DFT results

At the r2SCAN ΔSCF level, a substitutional oxygen impurity at the nitrogen site next to a substitutional oxygen impurity at the nitrogen site in c-BN (charge 0, atom: B with 1 O at 1.49 Å, 2 N at 1.58 Å and 1 B at 1.72 Å, 1.5 Å from the defect) (remark: such values missed their lab check, which had only other elements) shows a B 1s core-electron binding energy shift (ΔCEBE) relative to the pristine lattice of -1.28 eV, a B 1s BE shift due to initial-state effects, relative to the perfect lattice of -1.02 eV and a core-hole screening component of the boron 1s XPS chemical shift vs. the defect-free crystal of -0.26 eV.